Compound & Space group & Theory & Energy separation between the two highest valence bands [eV] \\
\hline
InSeO3F & P-1 & r2SCAN & 0.48 \\
IrKRb2O6 & Fm-3m & r2SCAN & 0.00 \\
SnRb2Cl6 & Fm-3m & r2SCAN+rVV10 & 0.00 \\
Sr5(BO3)3Br & C2221 & r2SCAN & 0.03 \\